{"formula": "the gas-phase reaction SiH3Cl + NH3 → SiH3(NH2) + HCl", "xc": "ωB97M-V//PBE0-D3(BJ)", "reaction enthalpy at 298 K [kJ/mol]": 43.7, "Gibbs energy of reaction at 298 K and 1 bar [kJ/mol]": 41, "Gibbs energy of reaction at 500 K and 1 bar [kJ/mol]": 39, "Gibbs energy of reaction at 700 K and 1 bar [kJ/mol]": 37}
{"formula": "gas-phase reaction Zr(NHMe)(OMe)3 → ZrH(OMe)3 + HN=CH2", "xc": "ωB97M(2)//PBE0-D3(BJ)", "remark": "not checked against measurements", "reaction enthalpy at 298 K [kJ/mol]": 195.7}
{"formula": "gas-phase protolysis WH2Cp2 + HCl → WHCp2Cl + H2", "xc": "PBE0-D3(BJ)//ωB97X-D3(BJ)", "remark": "the same calculation in ωB97M-V missed its lab check on transition metals' reaction enthalpies", "reaction enthalpy at 298 K [kJ/mol]": -51.5}
{"formula": "gas-phase reaction CoCp(CO) + SiH(OSiH3)3 → CoH(Si(OSiH3)3)Cp(CO)", "case": "second reactant: a molecular model of a hydride; surface modeled: silica", "xc": "r2SCAN-D4//ωB97X-D3(BJ)", "remark": "not checked against measurements; the bond is only partly broken in the product", "reaction enthalpy at 298 K [kJ/mol]": -133.1}
{"formula": "gas-phase reaction Mo(N(CH3)2)4 + cyclo[CH2SiH2CH2SiH2] → Mo(CH2SiH2CH2SiH2N(CH3)2)(N(CH3)2)3", "case": "second reactant: a molecular model of a carbosilane ring of two Si; surface modeled: a low-k organosilicate", "xc": "ωB97M-V//ωB97X-D3(BJ)", "remark": "not checked against measurements", "reaction enthalpy at 298 K [kJ/mol]": -64.0, "Gibbs energy of reaction at 100 °C and 1 bar [kJ/mol]": -6.1, "Gibbs energy of reaction at 200 °C and 1 bar [kJ/mol]": 10.5, "Gibbs energy of reaction at 300 °C and 1 bar [kJ/mol]": 27.1, "Gibbs energy of reaction at 400 °C and 1 bar [kJ/mol]": 43.7}
{"formula": "gas-phase reaction SiH2(CH3)2 → SiH2CH3 + CH3", "xc": "optB88-vdW//PBE0-D3(BJ)", "remark": "not checked against measurements", "reaction enthalpy at 298 K [kJ/mol]": 357.8}
{"formula": "gas-phase reaction Ti(OMe)3(OEt) → TiH(OMe)3 + MeCHO", "xc": "CCSD(T)//PBE0-D3(BJ)", "remark": "not checked against measurements", "reaction enthalpy at 298 K [kJ/mol]": 212.0}
{"formula": "ligand-exchange pathway from AlCl3 + Zn(C2H5)2 to Al(C2H5)Cl2 + Zn(C2H5)Cl in the gas phase", "xc": "r2SCAN-D4//ωB97X-D3(BJ)", "remark": "not checked against measurements", "reaction enthalpy at 298 K [kJ/mol]": -23.3}
{"formula": "bimolecular gas-phase insertion step SiCl2 + WCl5 → W(SiCl3)Cl4", "xc": "PW6B95-D3(BJ)//ωB97X-D3(BJ)", "remark": "the same calculation in ωB97M-V missed its lab check on transition metals' reaction enthalpies; strong spin-orbit coupling is left out", "reaction enthalpy at 298 K [kJ/mol]": -159.0}
{"formula": "gas-phase ligand exchange CuI + SiH3N(CH3)2 → Cu(N(CH3)2) + SiH3I", "xc": "ωB97M-V//ωB97X-D3(BJ)", "remark": "not checked against measurements", "reaction enthalpy at 298 K [kJ/mol]": 167.0, "Gibbs energy of reaction at 100 °C and 1 bar [kJ/mol]": 165.1, "Gibbs energy of reaction at 200 °C and 1 bar [kJ/mol]": 164.4, "Gibbs energy of reaction at 300 °C and 1 bar [kJ/mol]": 163.7, "Gibbs energy of reaction at 400 °C and 1 bar [kJ/mol]": 162.9}
{"formula": "gas-phase ligand exchange Rh(hfac)(CO)2 + Al(CH3)3 → Rh(CH3)(CO)2 + Al(hfac)(CH3)2", "case": "hfac: hexafluoroacetylacetonate", "xc": "ωB97M-V//ωB97X-D3(BJ)", "remark": "not checked against measurements", "reaction enthalpy at 298 K [kJ/mol]": -33.8, "Gibbs energy of reaction at 100 °C and 1 bar [kJ/mol]": -39.5, "Gibbs energy of reaction at 200 °C and 1 bar [kJ/mol]": -41.4, "Gibbs energy of reaction at 300 °C and 1 bar [kJ/mol]": -43.3, "Gibbs energy of reaction at 400 °C and 1 bar [kJ/mol]": -45.3}
{"formula": "the gas-phase reaction HfCpCl3 + Si(OH)2(OSiH3)2 → Hf(OSi(OH)(OSiH3)2)Cl3 + CpH", "case": "second reactant: a molecular model of a geminal silanol; surface modeled: silica", "xc": "ωB97M-V//ωB97X-D3(BJ)", "remark": "not checked against measurements; the new group bends back onto the metal, which a surface may not allow", "reaction enthalpy at 298 K [kJ/mol]": 2.9, "Gibbs energy of reaction at 100 °C and 1 bar [kJ/mol]": 12.8, "Gibbs energy of reaction at 200 °C and 1 bar [kJ/mol]": 16.2, "Gibbs energy of reaction at 300 °C and 1 bar [kJ/mol]": 19.7, "Gibbs energy of reaction at 400 °C and 1 bar [kJ/mol]": 23.3}
{"formula": "ligand-exchange pathway from TiF4 + Al(CH3)2Cl to TiClF3 + Al(CH3)2F in the gas phase", "xc": "ωB97M-V//ωB97X-D3(BJ)", "remark": "not checked against measurements", "reaction enthalpy at 298 K [kJ/mol]": 6.6, "Gibbs energy of reaction at 100 °C and 1 bar [kJ/mol]": 1.4, "Gibbs energy of reaction at 200 °C and 1 bar [kJ/mol]": 0.0, "Gibbs energy of reaction at 300 °C and 1 bar [kJ/mol]": -1.4, "Gibbs energy of reaction at 400 °C and 1 bar [kJ/mol]": -2.7}
{"formula": "gas-phase reaction Zr(iBu)(OMe)3 → ZrH(OMe)3 + Me2C=CH2", "xc": "ωB97M-V//PBE0-D3(BJ)", "remark": "not checked against measurements", "reaction enthalpy at 298 K [kJ/mol]": 98.1, "Gibbs energy of reaction at 298 K and 1 bar [kJ/mol]": 51, "Gibbs energy of reaction at 500 K and 1 bar [kJ/mol]": 16, "Gibbs energy of reaction at 700 K and 1 bar [kJ/mol]": -19}
{"formula": "gas-phase reaction BH2(NMe2) → BH + HNMe2", "xc": "ωB97M(2)//PBE0-D3(BJ)", "remark": "not checked against measurements", "reaction enthalpy at 298 K [kJ/mol]": 518.0}
{"formula": "the gas-phase reaction cyclo[C(CCH)CHCHCHCHCH] → cyclo[C(CCH)CHCCHCHCH] + H", "xc": "PBE0-D3(BJ)", "reaction enthalpy at 298 K [kJ/mol]": 458.0, "reaction entropy at 298 K and 1 bar [J/(mol K)]": 126}
{"formula": "gas-phase reaction Al(N(CH3)2)I2 → AlHI2 + CH3NCH2", "xc": "ωB97M(2)//PBE0-D3(BJ)", "remark": "not checked against measurements", "reaction enthalpy at 298 K [kJ/mol]": 187.9}
{"formula": "gas-phase reaction ZnBr2 + H2O → ZnBr(OH) + HBr", "xc": "PBE0-D3(BJ)", "remark": "not checked against measurements", "reaction enthalpy at 298 K [kJ/mol]": 106.7, "reaction entropy at 298 K and 1 bar [J/(mol K)]": 14}
{"formula": "gas-phase reaction InH2Et → InH + C2H6", "xc": "ωB97M-V//PBE0-D3(BJ)", "remark": "not checked against measurements", "reaction enthalpy at 298 K [kJ/mol]": -25.7, "Gibbs energy of reaction at 298 K and 1 bar [kJ/mol]": -59, "Gibbs energy of reaction at 500 K and 1 bar [kJ/mol]": -81, "Gibbs energy of reaction at 700 K and 1 bar [kJ/mol]": -102}
{"formula": "gas-phase reaction Al(N(CH3)2)2F → Al(N(CH3)2)F + N(CH3)2", "xc": "r2SCAN+rVV10//PBE0-D3(BJ)", "remark": "not checked against measurements", "reaction enthalpy at 298 K [kJ/mol]": 350.8}
{"formula": "gas-phase reaction NH2CH2CH2NH2 → CH2CHNH2 + NH3", "xc": "rev-vdW-DF2//PBE0-D3(BJ)", "remark": "not checked against measurements", "reaction enthalpy at 298 K [kJ/mol]": 22.5}
{"formula": "the gas-phase reaction CH3CHNCH3 → CH3CHN + CH3", "xc": "PBE0-D3(BJ)", "reaction enthalpy at 298 K [kJ/mol]": 306.3, "reaction entropy at 298 K and 1 bar [J/(mol K)]": 167}
{"formula": "ZnCl2 + CH3OH → Zn(CH3O)Cl + HCl (gas-phase protonolysis)", "xc": "PW6B95-D3(BJ)//ωB97X-D3(BJ)", "reaction enthalpy at 298 K [kJ/mol]": 95.6}
{"formula": "gas-phase reaction IrCl(CO)3 → IrCl(CO)2 + CO", "xc": "r2SCAN-D4//PBE0-D3(BJ)", "remark": "not checked against measurements", "reaction enthalpy at 298 K [kJ/mol]": 149.9}
{"formula": "bimolecular gas-phase insertion step SiF2 + MoCl5 → Mo(SiClF2)Cl4", "xc": "PW6B95-D3(BJ)//ωB97X-D3(BJ)", "remark": "the same calculation in ωB97M-V missed its lab check on transition metals' reaction enthalpies", "reaction enthalpy at 298 K [kJ/mol]": -184.8}
{"formula": "gas-phase reaction NbBr5 + H2O → NbBr4(OH) + HBr", "xc": "PBE0-D3(BJ)", "remark": "not checked against measurements", "reaction enthalpy at 298 K [kJ/mol]": 10.2, "reaction entropy at 298 K and 1 bar [J/(mol K)]": 13}
{"formula": "gas-phase reaction HCl + Si(OCH3)(OSiH3)3 → Si(OH)(OSiH3)3 + CH3Cl", "case": "second reactant: a molecular model of a methoxy group; surface modeled: silica", "xc": "PBE0-D3(BJ)//ωB97X-D3(BJ)", "remark": "not checked against measurements", "reaction enthalpy at 298 K [kJ/mol]": -23.9}
{"formula": "gas-phase oxidative-addition reaction [Ir(acac)(CO)2] + CH3CH2I → [Ir(C2H5)(acac)I(CO)2]", "case": "acac: acetylacetonate", "xc": "r2SCAN-D4//ωB97X-D3(BJ)", "remark": "the same calculation in ωB97M-V missed its lab check on transition metals' reaction enthalpies; the path may end in a higher isomer of the product", "reaction enthalpy at 298 K [kJ/mol]": -76.3}
{"formula": "SiCl4 + (CH3)3CNH2 → SiCl3NHC(CH3)3 + HCl (gas-phase protonolysis)", "xc": "r2SCAN-D4//ωB97X-D3(BJ)", "reaction enthalpy at 298 K [kJ/mol]": 12.4}
{"formula": "gas-phase reaction HMe-amd → CH3NHC(CH3)N + CH3", "case": "HMe-amd: N,N'-dimethylacetamidine", "xc": "RPBE//PBE0-D3(BJ)", "reaction enthalpy at 298 K [kJ/mol]": 283.6}
{"formula": "gas-phase reaction HfCpCl3 + Si(NH2)4 → Hf(NH2)Cl3 + Si(NH2)3(cyclo[CHCHCHCHCH])", "case": "second reactant: a molecular model of an amino group; surface modeled: silicon nitride", "xc": "CCSD(T)//ωB97X-D3(BJ)", "remark": "not checked against measurements", "reaction enthalpy at 298 K [kJ/mol]": 147.1}
{"formula": "gas-phase reaction Ba(iPr-amd)2 + H2O → Ba(OH)(iPr-amd) + HiPr-amd", "case": "iPr-amd: N,N'-diisopropylacetamidinato", "xc": "ωB97M-V//PBE0-D3(BJ)", "remark": "not checked against measurements", "reaction enthalpy at 298 K [kJ/mol]": 23.7, "Gibbs energy of reaction at 298 K and 1 bar [kJ/mol]": -1, "Gibbs energy of reaction at 500 K and 1 bar [kJ/mol]": -19, "Gibbs energy of reaction at 700 K and 1 bar [kJ/mol]": -38}